DFT results

InZn2 (I4/mmm) / optB86b-vdW (remark: doubtful) / Fermi-surface average of vF: 14.66 10⁵ m/s
AuHf2Ru (Fm-3m) / HSE06 (remark: without LO-TO splitting) / highest optical phonon frequency at Γ: 140 cm^-1
PbCd3Se2Te2 (Amm2) / BLYP / orientationally averaged effective hole mass (harmonic average): 0.713 m_0
Ag2Ca2F2SeTe (P4mm) / PBE0 / single-crystal elastic constant C33: 79.96 GPa / single-crystal elastic constant C44: 26.60 GPa / ν_VRH: 0.303 / longitudinal wave velocity of the polycrystalline aggregate: 4.073 km s⁻¹ / polycrystalline transverse sound velocity: 2.167 km s⁻¹ / Debye temperature from elastic constants: 266.6 K